Simulation summary

(110)-oriented silicon in which every top surface atom carries one H atom, etch step (*Si)(*SiH)2Si(CH3) + HCl(g) → (*Si)(*SiH)SiCl(CH3) + *SiH2 (HCl breaking the Si-Si chain bond), lateral cell size: 1.25 nm²
functional: rev-vdW-DF2//r2SCAN+rVV10
remark: not checked against measurements
E_ads = E(surface + reactant) − E(surface) − E(reactant): -0.18 eV
reaction energy from separated reactants to product: 1.18 eV
product energy relative to the separated reactants at the best site found: 0.81 eV

bare (10-10)-oriented GaN substrate, etch step CCl4(g) → CCl3 (on 2 Ga) + Cl (on 1 Ga), where the CCl3 is held only through its Cl, with no bond from its C to the surface (CCl4 breaking its C-Cl bond), lateral cell size: 0.99 nm²
functional: r2SCAN+rVV10
remark: not checked against measurements
E_ads = E(surface + reactant) − E(surface) − E(reactant): -0.84 eV

(2×1) Ge(100) with Br on every dimer atom, one each, etch step (*Ge)2(*GeBr)GeBr + Cl(g) → (*Ge)2GeBrCl + *GeBr• (Cl• breaking the Ge-Ge dimer bond), in-plane supercell area: 1.28 nm2
functional: r2SCAN+rVV10
remark: not checked against measurements; without the halogen atom's spin-orbit coupling
E_ads of the reactant prior to reaction (more negative = stronger binding): -0.48 eV
reaction energy from the separated reactants to the product: -1.35 eV
lowest reaction energy found among the sites, separated reactants to product: -1.44 eV

(110) surface of diamond covered with hydrogen except at the reaction site, reaction H(g) + SiH3* → SiH2* + H2(g) (abstraction by a radical) at a surface C atom, H on an adjacent C, 1.07 nm² surface cell
functional: rev-vdW-DF2//r2SCAN+rVV10
remark: not checked against measurements
adsorption energy before reaction, E(adsorbed) − E(separated): -0.06 eV
overall reaction energy, from separated reactants to separated products: -1.01 eV
E(adsorbed products) − E(separated reactants), before desorption: -1.07 eV
energy cost of desorbing the gaseous product from the surface: 0.06 eV

α-cristobalite SiO2(101) with a single-silanol density of 4.9 nm⁻², reaction La-O-H* + AlMe3 → La-O-AlMe2* + CH4 (next cycle's ligand exchange; following O-H* + LaCp3 → O-La(C5H5)2* + CpH and then O-La(C5H5)2* + H2O → O-La(C5H5)(OH)* + CpH and then O-La(C5H5)(OH)* + H2O → O-La(OH)2* + CpH; the grafted La is bonded to two O and two OH of the surface), computational cell spanning 1.63 nm^2
functional: HSE06-D3(BJ)//r2SCAN+rVV10
remark: not checked against measurements; the starting surface has a lower form
E(pre-reaction complex) − E(surface) − E(gas-phase reactant): -1.98 eV
energy of the separated products relative to the separated reactants: -1.86 eV
energy of the separated products relative to the separated reactants for the best site identified: -2.05 eV
energy of reaction with all products still adsorbed, relative to the isolated reactants: -1.99 eV
ΔE for desorption of the volatile product: 0.13 eV

bare MgO(100), reaction H2O → OH* + H* (dissociative adsorption), 1.41 nm² cell
functional: RPBE//r2SCAN+rVV10
remark: not checked against measurements
adsorption energy before reaction, E(adsorbed) − E(separated): -0.20 eV

a-Al2O3 (7.2 F/nm²), etch step HCl(g) → Cl (on 1 Al) + H (on 1 O), with the surface's O-Al and O-Al parted (HCl splitting its H-Cl bond, starting over Al and O), lateral cell size: 1.11 nm²
functional: r2SCAN+rVV10
remark: not checked against measurements; one patch of a glass that a learned potential made; the surface is metastable, as it has a lower form
E_ads = E(surface + reactant) − E(surface) − E(reactant): -0.68 eV

4H-SiC(0001), with one H on each top Si atom, etch step (*C)3Si• + SF6(g) → (*C)3SiF + SF5(g) (the dangling bond taking F from SF6), 0.98 nm² cell
functional: RPBE//r2SCAN+rVV10
remark: not checked against measurements; on the hexagonally stacked one of this polytype's two terraces
E_ads = E(surface + reactant) − E(surface) − E(reactant): -0.01 eV
energy of the separated products relative to the separated reactants: -2.41 eV
reaction energy ΔEr (free reactants to adsorbed products, desorption excluded): -2.43 eV
energy required to desorb the volatile reaction product: 0.02 eV

hydroxyl-terminated m-HfO2(-111) with 2.3 terminal and 2.3 bridging OH groups per nm², etch step HCl(g) → Cl (on 1 Hf) + H (on 1 O), with the surface's H-O formed, and O-H parted (HCl splitting its H-Cl bond, starting over Hf and O), in-plane supercell area: 1.31 nm2
functional: r2SCAN+rVV10
remark: not checked against measurements
E_ads of the reactant prior to reaction (more negative = stronger binding): -0.61 eV
reaction energy from the separated reactants to the product: -1.68 eV

InF3(01-12), ligand transfer F* + GaCl3 → Cl* + GaFCl2, which hands Cl to a top In atom (originally bonded to 6 F), 1.17 nm² cell
functional: HSE06-D3(BJ)//r2SCAN+rVV10
remark: not checked against measurements
E_ads of the reactant prior to reaction (more negative = stronger binding): -1.70 eV
net reaction energy including product desorption, relative to the separated reactants: -0.01 eV
energy of the adsorbed products relative to the separated reactants, before desorption: -0.99 eV
desorption energy of the gaseous reaction product: 0.98 eV

hydroxylated β-Ga2O3(010) with 5.8 terminal and 5.8 bridging OH/nm², reaction OH* + HCOOH → O2CH* + H2O (surface group's replacement), 1.37 nm² simulation cell
functional: HSE06-D3(BJ)//r2SCAN+rVV10
remark: not checked against measurements
adsorption energy before reaction, E(adsorbed) − E(separated): -1.04 eV
overall reaction energy, from separated reactants to separated products: -0.41 eV
ΔE_rxn from the separated reactants to the separated products, at the most favourable site found: -0.51 eV
E(adsorbed products) − E(separated reactants), before desorption: -1.10 eV
energy cost of desorbing the gaseous product from the surface: 0.69 eV

sixfold-coordinated site on the α-AlF3 (01-12) surface, ligand transfer F* + SiBr4 → Br* + SiFBr3, which hands Br to a top Al atom (originally bonded to 6 F), in-plane supercell area: 1.92 nm2
functional: r2SCAN+rVV10
remark: not checked against measurements
E_ads of the reactant prior to reaction (more negative = stronger binding): -0.75 eV
net reaction energy including product desorption, relative to the separated reactants: -0.17 eV
energy of the adsorbed products relative to the separated reactants, before desorption: -0.82 eV
desorption energy of the gaseous reaction product: 0.65 eV